With HSE06-D3//r2SCAN+rVV10, we obtain for atomic O adsorbed on fluorinated wurtzite ZnO(0001), with 5.6 bridging F per nm² (adsorbate density 0.92 nm^-2) (remark: not checked against measurements; the slab has an unscreened polarization field; a bond of the surface opens) an E_ad (negative values indicate attraction to the surface) of -1.86 eV and an adsorption energy referenced to half a gas-phase O₂ molecule of 0.86 eV.